DFT results

formula & space group & system & method & result \\
\hline
Ti$_4$MoCu$_3$ & No. 123 & $\mathrm{Mn_{Mo}}$ center, on 1 of 4 sublattice sites & PBEsol & substitution energy -0.29 eV \\
Ba5In2Sn & Fmmm & As substituting for Sn, 1 in 4 & r²SCAN & density of electronic states g(E) within roughly 0.4 eV on either side of the Fermi level 0.938 states/eV per atom \\